| crystal | theory | N-O distance in the transition state (breaking bond) [Å] | magnitude of the transition state's imaginary frequency (rigid slab) [cm-1] | net Bader charge on the adsorbate in the transition state [e] | zero-point correction to the forward barrier [eV] |
|---|---|---|---|---|---|
| the reaction N2O* → N2* + O* on Ir(111) | rev-vdW-DF2 | 1.50 | 456 | -0.70 | -0.03 |